Calculated properties

| compound | case | functional | remark | result |
|---|---|---|---|---|
| clean rutile TiO2(110) | ordered monolayer of the thiol C6H5F9S (R-SH → RS* + H*, R = 1H,1H,2H,2H-perfluorohexyl, H* on a surface anion), 2-molecule cell, 2.09 molecules/nm² | BEEF-vdW on rev-vdW-DF2 geometries | not checked against measurements; sensitive to the slab's thickness | energy of reaction per attached molecule starting from the unfunctionalised substrate and the gas (negative if downhill) -1.01 eV |
| bare Pt(111) substrate | ordered monolayer of the phosphonic acid C4H11O3P (R-PO(OH)2 → RPO3H* + ½ H2, R = butyl), 2-molecule cell, 4.28 molecules/nm² | r2SCAN+rVV10 on rev-vdW-DF2 geometries | not checked against measurements | energy of reaction per attached molecule starting from the unfunctionalised substrate and the gas (negative if downhill) -1.27 eV; Φ_bare 5.84 eV |